Simulation summary

r2SCAN+rVV10 predicts that monoclinic silver telluride (AgTe) (space group C2/m) has a field gradient Vzz (Ag) of 4.91 ×10²¹ V/m², a field gradient's asymmetry (Ag) of 0.13, a field gradient Vzz (Te) of 45.1 ×10²¹ V/m² and a field gradient's asymmetry (Te) of 0.13. DFT-r2SCAN gives orthorhombic Pd-Pt-Cu compound Pd₆PtCu₅ (space group Cmmm) a states at the Fermi level per eV per atom of its element (Pd 4d) of 0.80, a states at the Fermi level per eV per atom of its element (Pt 5d) of 1.33 and a states at the Fermi level per eV per atom of its element (Cu 3d) of 0.26. r2SCAN+U gives monoclinic rubidium iron protactinium oxide (RbFePaO₅) (space group C2/c) a hole mass (at 12° from c) of 2.4 m_e, a hole mass (at 12° from the normal to the bc plane) of 3.8 m_e and a hole mass (along b) of 6.9 m_e. DFT-r2SCAN gives ZrIrZn (space group Cmcm) a quadrupole coupling size (Zn) of 28.5 MHz and a highest NQR line (Zn) of 8.44 MHz. DFT-r2SCAN gives monoclinic rubidium lead tantalum oxide (RbPbTaO₄) (space group P2₁/m) a distance to the next valence band of 0.00 eV. r2SCAN+U gives cubic potassium uranium niobium oxide (K₄U₃NbO₁₂) (space group Im3̄m) a sizes of spin moments (with spin-orbit coupling, U) of 0.84 μB. r2SCAN+U predicts that monoclinic calcium niobium molybdenum oxide (Ca₂NbMoO₆) (space group C2/m) has a net magnetic moment of 0.00 μB per atom. DFT-r2SCAN predicts that hexagonal hafnium bismuth arsenide (Hf₂BiAs) (space group P6₃/mmc) has a calculated band gap of 0.00 eV. DFT-r2SCAN gives Ca2Rh2ZnSn3 (space group Cm) a resistivity times mean free path along worst axis of 22.9 ×10⁻¹⁶ Ω m². In the lab, Mn5C2 (C2/c) shows a density of 7.36 g/cm³ (X-ray). DFT-r2SCAN gives monoclinic manganese carbide (Mn₅C₂) (space group C2/c) a shear modulus of 79.8 GPa, a Young's modulus of 201 GPa, a Poisson ratio of 0.26, a density of 6.85 g/cm³, a hydrostatic bulk modulus of 138 GPa and a universal anisotropy index of 2.1. r2SCAN+rVV10 gives monoclinic CrTlGeTe₃ (space group P2₁/m) a states at the Fermi level per eV per atom of its element (Te 5p) of 0.038. DFT-r2SCAN predicts that monoclinic cesium potassium iridium oxide (Cs₂K₂IrO₄) (space group C2/m) has a mean electron effective mass of 13.00 electron masses. DFT-r2SCAN gives orthorhombic PtZnEu₂Ba₂O₈ (space group Pnma) an electron density of states mass of 12 m_e, an effective density of conduction states at 300 K of 1.1e+21 per cm³, a distance to the next conduction band of its spin of 0.00 eV, a distance to the conduction bottom of the other spin of 2.18 eV, a hole mass of 10 m_e and a hole density of states mass of 8.1 m_e. DFT-r2SCAN gives rhombohedral Ca-Pd-Zn compound CaPd₂Zn (space group R3̄m) an interband ε2 (3 eV) of 6.7 and an interband ε2 (5 eV) of 4.2. DFT-r2SCAN predicts that tetragonal Pt₄Ca₂Ge₃As (space group P4̄m2) has a quadrupole coupling size (As) of 58.3 MHz and a highest NQR line (As) of 29.1 MHz. DFT-r2SCAN predicts that triclinic W-Ni-Ir compound WNi₈Ir₂ (space group P1̄) has a volume of 11.6 Å³ per atom. r2SCAN+rVV10 gives monoclinic C₁₀H₁₅NO₂S (space group P2₁) a field gradient Vzz (N) of -6.34 ×10²¹ V/m², a field gradient's asymmetry (N) of 0.50, a quadrupole coupling size (N) of 3.13 MHz, a highest NQR line (N) of 2.75 MHz, a field gradient Vzz (S) of 3.40 ×10²¹ V/m² and a field gradient's asymmetry (S) of 0.70. DFT-r2SCAN gives orthorhombic Nd-Pd-Ga compound NdPdGa (space group Pnma) an elastic constant (C44) of 35.9 GPa, an elastic constant (C55) of 13.7 GPa and an elastic constant (C66) of 18.0 GPa. DFT-HSE06 predicts that monoclinic ZrAgCsSeS₂ (space group P2₁/m) has a calculated least direct gap of 1.24 eV and a calculated band gap with spin-orbit coupling of 1.12 eV. DFT-r2SCAN gives cubic Ta-Co-Zn compound TaCo₄Zn (space group F4̄3m) a field gradient Vzz (Ta) of 0.00 ×10²¹ V/m², a field gradient Vzz (Co) of -5.05 ×10²¹ V/m², a field gradient's asymmetry (Co) of 0.00, a quadrupole coupling size (Co) of 51.3 MHz, a highest NQR line (Co) of 11.0 MHz and a field gradient Vzz (Zn) of 0.00 ×10²¹ V/m². DFT-HSE06 predicts that monoclinic C₇H₂NBr₂Cl (space group P2₁/m) has a calculated band gap of 4.02 eV. DFT-r2SCAN gives tetragonal Ni-Pd-Pt compound NiPd₂Pt (space group P4mm) a nearest neighbours (Ni–Pt) of 2.58 Å, a nearest neighbours (Ni–Pd) of 2.59 Å and a nearest neighbours (Pd–Pd) of 2.74 Å. DFT-r2SCAN gives tetragonal copper tin sulfide (Cu₈SnS₈) (space group P4̄m2) a permittivity at 633 nm (ε1) of 1.7 and a permittivity at 633 nm (ε2) of 2.1. r2SCAN+rVV10 gives monoclinic C₁₂H₁₇NO₄ (space group C2/c) a bulk over shear modulus of 2.13, a longitudinal sound speed of 5.00 km/s, a transverse sound speed of 2.69 km/s, a mean sound speed of 3.00 km/s, a Debye temperature of 436 K and a minimum lattice thermal conductivity of 1.4 W/(m K). DFT-HSE06 gives monoclinic CoBrF (space group C2/m) a sizes of the largest moments within atomic spheres (Co) of 2.60 μB. DFT-HSE06 predicts that orthorhombic CoMgSi₂O₆ (space group Pbca) has a sizes of the largest moments within atomic spheres (Co) of 2.59 μB. DFT-r2SCAN gives La3AuIn3Ge2 (space group P-62m) a bulk modulus of 68 GPa. DFT-r2SCAN predicts that monoclinic chromium vanadium sulfide (Cr₂VS₄) (space group C2/m) has an elastic constant (C46) of 8.3 GPa. DFT-r2SCAN gives orthorhombic Y-Pt-Al compound Y₃Pt₂Al₉ (space group Immm) a mean Bader charge (Y) of 1.57 e, a mean Bader charge (Pt) of -4.22 e and a mean Bader charge (Al) of 0.41 e. r2SCAN+rVV10 gives tetragonal nickel aluminum telluride (Ni₅AlTe₂) (space group I4/mmm) a unscreened plasma energy of free electrons of 3.02 eV, a least unscreened plasma energy over polarisations of 1.52 eV, a lowest plasmon of 18.41 eV, a plasmonic quality −ε1/ε2 at 633 nm of 0.15, a sunlight absorbed by an opaque piece of 41 % and a daylight through a 10 nm film of 22 %. DFT-r2SCAN predicts that Sc7Sb2Te2 (space group Imm2) has a formation energy of -0.92 eV per atom. r2SCAN+rVV10 predicts that monoclinic Fr₅Sb₂Br₁₂ (space group C2/m) has a formation energy of -1.34 eV per atom.